DFT results

Formula & Case & Method & Remark & Result \\
\hline
a Si dangling bond (backed by three O) near the interface of SiO2 on Si(001) (model 2) & 2.6 Å into the amorphous SiO2 from interface 1, total charge 0, reaction: among the atoms of Si• + HCl, a step that breaks H-Cl and Si-H and forms Si-H and Si-Cl & r²SCAN & one path at one site in one model; a more direct path may be much lower; not checked against measurements & saddle-point energy relative to the neutral dangling bond and HCl at infinite separation 0.63 eV \\
Si DB with three C nearest neighbours near the interface of SiO$_{2}$/4H-SiC, polar faces & 0.8 Å into the 4H-SiC from interface 1, the Si face, (0001), of 4H-SiC against SiO2, total charge 0, reaction: Si• + HCl → Si-Cl + H & RPBE & one path at one site in one model; the released atom ends up bonded, not free; not checked against measurements & saddle-point energy relative to the neutral dangling bond and HCl at infinite separation 2.89 eV; final-state energy relative to the isolated neutral dangling bond and gas-phase HCl 0.82 eV; reaction energy from isolated reactants to isolated products 2.36 eV \\
threefold-coordinated Ge atom with one dangling bond and three O neighbours, near the interface between GeO$_{2}$ and Ge(001) & 3.7 Å into the amorphous GeO2 from interface 2, total charge 0, reaction: Ge• + HCl → Ge-Cl + H & LC-ωPBE & one path at one site in one model; the released atom ends up bonded, not free; an end point may not be fully relaxed; more than one step, with one saddle converged; not checked against measurements & saddle-point energy relative to the neutral dangling bond and HCl at infinite separation 1.46 eV \\
Si dangling bond (back-bonded to two Ge and one Si) near the HfO$_{2}$/SiO$_{2}$/Si$_{0.75}$Ge$_{0.25}$(001) interface with Si$_{0.75}$Ge$_{0.25}$ strained to Si & 0.6 Å into the Si0.75Ge0.25 from interface 4, the lower (001) face of Si0.75Ge0.25 against SiO2, total charge 0, reaction: Si• + HCl → Si-Cl + H & HSE & one path at one site in one model; a route with other bond changes is lower; the released atom ends up bonded, not free; not checked against measurements & saddle-point energy relative to the neutral dangling bond and HCl at infinite separation 1.87 eV \\
dangling bond of N3≡Ga• type near the SiO$_{2}$ interface with both polar faces of Al$_{0.25}$Ga$_{0.75}$N & 0.6 Å into the Al0.25Ga0.75N from interface 1, the metal face, (0001), of Al0.25Ga0.75N against SiO2, total charge 0, reaction: Ga• + HCl → Ga-Cl + H & LC-ωPBE & one path at one site in one model; the released atom ends up bonded, not free; an end point may not be fully relaxed; may include a change elsewhere in the stack; more than one step, with one saddle converged; not checked against measurements & saddle-point energy relative to the neutral dangling bond and HCl at infinite separation 0.94 eV \\
an As dangling bond (backed by one As, one Ga and one In) near the interface of Al2O3 on As-terminated In0.5Ga0.5As(001) & 1.4 Å into the In0.5Ga0.5As from interface 2, the lower As-terminated (001) face of In0.5Ga0.5As against Al2O3, total charge 0, reaction: among the atoms of As• + HCl, a step that breaks As-H and forms As-H & r²SCAN & one path at one site in one model; a more direct path may be much lower; not checked against measurements & saddle-point energy relative to the neutral dangling bond and HCl at infinite separation 0.61 eV \\